Calculated properties

substrate-free film of 5 cation planes cleaved parallel to (111) from a rhombohedral HfO2 crystal (R3), indexed on a 5.1 × 5.1 × 5.1 Å cell, at -1.5% biaxial strain, bare, faces named by its polarization as cut by LDA on r2SCAN+rVV10 geometries (remark: not checked against measurements) → energy of the equally strained crystal that it was cut from relative to the bulk monoclinic (P21/c) phase without strain 179.4 meV per cation
nonpolar o-phase (Pbcn) Hf0.5Zr0.5O2 (100) film with 6 layers of metal ions and vacuum on both sides, indexing cell: 4.9 × 5.7 × 5.2 Å, cation order: alternating Hf/Zr planes, biaxial strain: -3%, adsorbates: none by PBEsol on r2SCAN+rVV10 geometries (remark: not checked against measurements) → energy of the equally strained crystal that it was cut from relative to the bulk monoclinic (P21/c) phase without strain 168.6 meV per cation
a free-standing (011) film of 8 cation layers cut from polar orthorhombic (Pca21) ZrO2, polar axis c, at +1.5% biaxial strain, bare, faces named by its polarization as cut by HSE06 on r2SCAN+rVV10 geometries (remark: not checked against measurements) → energy of the equally strained crystal that it was cut from relative to the bulk monoclinic (P21/c) phase without strain 80.8 meV per cation